| Formula | Space group | System | Functional | Remark | ⁴⁷Ti anisotropic hyperfine coupling b (A∥ = a + 2b) [MHz] |
|---|---|---|---|---|---|
| orthorhombic HfO2 | Pca21, #29 | substitutional titanium impurity at the hafnium site adjacent to a substitutional scandium impurity at the hafnium site, charge 0, spin 1/2, about C1 symmetry, nucleus: Ti with 7 O at 1.98 to 2.28 Å, part of the defect, 2.03 Å from the atom with the most spin | r2SCAN on HSE06 geometries | transition-metal guests' couplings missed their lab check; a lower, rearranged state exists; the electron may be partly the host's own; the orbital term is left out, and may be large; in a test radical the isotropic part was over 25% off the all-electron value | -0.23 |